Computed values

formula, space group, system, method, remark, true stress at the first instability (by a soft phonon) [GPa], engineering shear strain at the first instability [%]
BaF2 (barium fluoride), Fm-3m, "CaF2-type, under pure shear stress on (001) along [100]", DFT-r2SCAN, not checked against measurements; approximate; only a few wavevectors were tested, 7.05, 29.3